DFT results

crystal  symmetry  case  theory  resistivity at 300 K [μΩ cm]  experiment
AuIn2  Fm-3m, no. 225  (111)-plane biaxial strain: +2%  GGA-PBEsol  8  unstrained AuIn2 (Fm-3m): resistivity 6.3 μΩ cm (273 K)